Formula  Symmetry  Case  Functional  Remark  Result
bare amorphous InGaZnO4  -  C atom (bonded to 3 H and Si; C-Si 1.85 Å) of intact adsorbed SiMe3(NHSiMe3), coverage 0.86 per nm²  r2SCAN ΔSCF on r2SCAN+rVV10 geometries  not checked against measurements; one small patch, and a learned potential made the glass; a bond of the surface opens  core-level C 1s binding-energy shift (relative to C bonded to 3 H and Si in gaseous SiMe3(NHSiMe3)) -0.21 eV; initial-state part of the C 1s shift (relative to C bonded to 3 H and Si in gaseous SiMe3(NHSiMe3)) 1.09 eV; final-state (screening) part of the C 1s shift (relative to C bonded to 3 H and Si in gaseous SiMe3(NHSiMe3)) -1.30 eV
monoclinic B$_4$C (tetraboron carbide)  Cm, no. 8  W at an interstitial site  HSE06 hybrid DFT  -  distance from the W atom to its nearest neighbour, C (charge +2) 1.92 Å; distance from the W atom to its nearest neighbour, B (charge +1) 1.97 Å; distance from the W atom to its nearest neighbour, B (charge 0) 1.97 Å; distance from the W atom to its nearest neighbour, B (charge -1) 1.98 Å; distance from the W atom to its nearest neighbour, B (charge -2) 2.00 Å; distance from the W atom to its nearest neighbour, B (charge -3) 1.98 Å
amorphous Si$_3$N$_4$ film surface with NH$_2$ and NH site densities of 4.3 and 4.3 nm⁻², respectively  -  reaction N-[C2H6ClSi]* + MoCl5 → N-MoCl4* + [C2H6ClSi]Cl at a full inhibitor layer of dichlorodimethylsilane (bound by SiMe2Cl2 + H* → SiC2H6Cl* + HCl; 2.6 per nm²), 1.16 nm² cell  rev-vdW-DF2//r2SCAN+rVV10  not checked against measurements; from a constrained structure, not a true saddle; its edge-sharing tetrahedra may be unusually reactive; one patch of a glass that a learned potential made; the slab has a lower form  transition-state energy (relative to the separated reactants) 3.03 eV
clean α-Al$_2$O$_3$(0001)  -  reaction Al* + H(Me2amd)(g) → Al(Me2amd)* + H* (on O) (Me2amd = N,N'-dimethylacetamidinate) at a top Al atom (originally bonded to 3 O), 1.37 nm² cell  RPBE//r2SCAN+rVV10  not checked against measurements; a state may be metastable  reaction energy of the ligand's uptake -1.49 eV
a free-standing (110) film of 6 cation layers cut from tetragonal (P42/nmc) HfO2  -  indexed on a 3.6 × 3.6 × 5.2 Å cell, with 2 NH3 taken up on each face per 26 Å² cell  r2SCAN+rVV10  not checked against measurements; the film left that phase as it relaxed, and what it became depends on the search; the phase may yet survive in DFT  excess stress per face along the cell's 5.04 Å edge (positive if tensile) -5.52 N/m; excess stress per face perpendicular to the cell's 5.04 Å edge (positive if tensile) -0.68 N/m; magnitude of the shear excess stress per face along the cell's 5.04 Å edge 0.78 N/m
gas-phase reaction W(OMe)6 → WH(OMe)5 + HCHO  -  -  r2SCAN-D4//PBE0-D3(BJ)  not checked against measurements  reaction enthalpy at 298 K 201.4 kJ/mol
bond scission of adsorbed CHOH that gives CH* and OH* on the Si-terminated (10$\bar{1}$2) surface of TaSi$_2$  -  -  r2SCAN+rVV10//rev-vdW-DF2  the same calculation in rev-vdW-DF2 missed its lab check; the surface itself rearranges  activation barrier from the adsorbed reactant 0.51 eV
TiSi2  Fddd  Rh on Si's site  RPBE on r2SCAN geometries  not checked against measurements  solution energy (against bulk Rh and bulk Si) 0.81 eV
cubic Ni (nickel)  Fm$\bar{3}$m, no. 225  solute element Cd at the (111)-oriented free surface, unreconstructed, with the A step (close-packed, with a square microfacet), on the vicinal (557) surface with terraces 12.0 Å wide, one Cd per 7.3 Å of step, with Cd in place of a top-layer Ni atom at the step's foot  GGA-PBEsol  -  height above the unrelaxed step edge -1.32 Å; offset from the unrelaxed step edge towards the lower terrace 1.60 Å; shortest Cd-Ni distance 2.45 Å
gaseous TiOCl  -  name: chlorooxotitanium  ωB97M-V//ωB97X-D3(BJ)  -  Ti 3d share of the orbital emptied by vertical ionization 88 %; Cl 3p share of the orbital emptied by vertical ionization 4 %; share of the orbital emptied by vertical ionization that lies outside the free atoms' occupied shells 6 %; root-mean-square radius of the orbital emptied by vertical ionization 1.1 Å
IrAl  Pm-3m  free-standing 2.33 nm thick (110) film, 11 atomic layers  r2SCAN meta-GGA  -  density of states at the Fermi level 0.216 states/(eV atom)
a shorted capacitor of wurtzite Al0.67Sc0.33N (0001) between Pt(111) electrodes  -  8 cation planes thick, ordered alloy with zigzag chains of the rarer cation, fcc Pt strained to fit the film, abrupt single-domain model, with 1/3 N removed and 1/3 O added for each outermost cation at its top interface, polarized toward the top interface  r2SCAN+rVV10  not checked against measurements  shift of the top interface's electron barrier from the stoichiometric interface's -0.75 eV